Calculations on Y3Zr2Sb3 (space group P63/mcm) with r²SCAN+rVV10 yield an ε′(633 nm) of 2.2 and an imaginary part of the dielectric function at 633 nm of 14.
With r²SCAN, we obtain for Ca2ZrPt4Ge3 (space group P-4m2) an ε′(633 nm) of 4.1 and an imaginary part of the dielectric function at 633 nm of 16.
With r²SCAN, we obtain for Sc2NiPt2Zn (space group Ibam) an ε′(633 nm) of -2.6 and an imaginary part of the dielectric function at 633 nm of 24.
Calculations on Sc4Pt3Sn (space group R-3m) with r²SCAN yield an ε′(633 nm) of -2.5 and an imaginary part of the dielectric function at 633 nm of 10.
Calculations on Ca2Ag4In3 (space group Cmce) with r²SCAN yield an ε′(633 nm) of -15 and an imaginary part of the dielectric function at 633 nm of 12.
Calculations on HfPd9Al2 (space group P4/mmm) with r²SCAN yield an ε′(633 nm) of 7.1 and an imaginary part of the dielectric function at 633 nm of 30.
Calculations on TbNi4B (space group P6/mmm) with r²SCAN yield an ε′(633 nm) of -6.2 and an imaginary part of the dielectric function at 633 nm of 27.
Calculations on Y6MgRh2 (space group Immm) with r²SCAN yield an ε′(633 nm) of -3.0 and an imaginary part of the dielectric function at 633 nm of 23.
Calculations on BaScPd2Ga2 (space group P-3m1) with r²SCAN yield an ε′(633 nm) of -0.91 and an imaginary part of the dielectric function at 633 nm of 12.
Calculations on LuFe4B (space group P6/mmm) with r²SCAN yield an ε′(633 nm) of -2.9 and an imaginary part of the dielectric function at 633 nm of 23.
Calculations on Y6Mg23 (space group Fm-3m) with r²SCAN yield an ε′(633 nm) of -8.5 and an imaginary part of the dielectric function at 633 nm of 20.
With r²SCAN, we obtain for TiMo3 (space group P21/m) an ε′(633 nm) of -2.8 and an imaginary part of the dielectric function at 633 nm of 31.
Calculations on Eu2Os3B5 (space group C2) with r²SCAN yield an ε′(633 nm) of 9.6 and an imaginary part of the dielectric function at 633 nm of 14.
With r²SCAN, we obtain for Y2Zn5Al (space group Cmcm) an ε′(633 nm) of -6.2 and an imaginary part of the dielectric function at 633 nm of 15.
Calculations on SrF (strontium monofluoride) (space group Fddd) with r²SCAN yield an ε′(633 nm) of -2.5 and an imaginary part of the dielectric function at 633 nm of 2.2.
With r²SCAN, we obtain for Sc3Pd4 (space group R-3) an ε′(633 nm) of -0.90 and an imaginary part of the dielectric function at 633 nm of 10.
With r²SCAN, we obtain for Mg2Zn3Ge (space group R-3m) an ε′(633 nm) of -23 and an imaginary part of the dielectric function at 633 nm of 26.
With r²SCAN, we obtain for Pd4AuZn5 (space group P4/mmm) an ε′(633 nm) of -9.7 and an imaginary part of the dielectric function at 633 nm of 7.4.
Calculations on KCu4S3 (space group P4/mmm) with r²SCAN yield an ε′(633 nm) of 4.9 and an imaginary part of the dielectric function at 633 nm of 1.0.
With r²SCAN, we obtain for CaRuRhAs2 (space group I-4m2) an ε′(633 nm) of 4.1 and an imaginary part of the dielectric function at 633 nm of 16.
Calculations on TaGa (space group Cmcm) with r²SCAN yield an ε′(633 nm) of 3.4 and an imaginary part of the dielectric function at 633 nm of 21.
Calculations on Au11Bi3 (space group Immm) with r²SCAN yield an ε′(633 nm) of -15 and an imaginary part of the dielectric function at 633 nm of 25.
With r²SCAN+rVV10, we obtain for In4As3S (space group I-42m) an ε′(633 nm) of 7.5 and an imaginary part of the dielectric function at 633 nm of 0.47.
With r²SCAN, we obtain for Y4Mg (space group I4/mmm) an ε′(633 nm) of 2.1 and an imaginary part of the dielectric function at 633 nm of 15.